Calculations on C on O's site next to Mg on Si's site in alpha-quartz SiO2 (space group P3221) (charge 0, spin 1, about C1 symmetry, nucleus: Mg with 4 O at 1.84 to 2.21 Å, part of the defect, 2.84 Å from the atom with the most spin) with PBEsol on HSE06 geometries (remark: the ground state is unsure; the isotropic part lacks core polarization) yield an isotropic part of the ²⁵Mg hyperfine tensor of -1.85 MHz and an axial component b of the ²⁵Mg hyperfine tensor (A$_{∥}$ = A$_{iso}$ + 2b) of -0.23 MHz. Calculations on a Zn atom (bonded to 4 O; 3.16 Å from the defect) at an O vacancy (charge +2; the missing O was bonded to 2 In and 1 Zn; nearest metals In at 2.2 Å, Zn at 2.4 Å, In at 2.4 Å, In at 3.1 Å and Zn at 3.2 Å) in amorphous InGaZnO_x (In/Ga/Zn molar ratio 2/1/1) with LAK on r²SCAN geometries (remark: such values missed their lab check; a learned potential made the glass) yield a zinc-67 quadrupolar coupling C_Q of 49.2 MHz. Calculations on a Zn atom (neighbours O at 1.97, 1.99 and 2.07 Å; H at 1.63 Å; nearest metal Zn at 2.91 Å; 1.63 Å from the defect) at an O vacancy holding two H (charge +2; as one H on metal and a hydroxyl; the missing O was bonded to 2 In and 2 Zn; nearest metals Zn at 1.7 Å, Zn at 1.9 Å, In at 2.9 Å, In at 3.4 Å and Ga at 3.5 Å) in amorphous InGaZnO$_{4}$ quenched at 270 K/ps with r²SCAN (remark: not checked against measurements; a learned potential made the glass; includes a lasting rearrangement of the glass; without the cell's charged background, about 0.2 eV higher per unit of positive charge; with the core hole its sign may differ) yield an initial-state zinc 1s core-electron binding energy minus its mean value in the film without defects of 0.58 eV and an initial-state ΔBE(Zn 1s) vs. the same atom without the defect of 0.57 eV. With rev-vdW-DF2, we obtain for a 2-atom Pd cluster on hydroxylated α-Al$_{2}$O$_{3}$(0001), with 15.3 bridging OH per nm² (prior to any reaction with the substrate) (remark: the same calculation in r2SCAN+rVV10 missed its lab check) an energy of the heaped or upright form less the flat-lying form of 0.18 eV.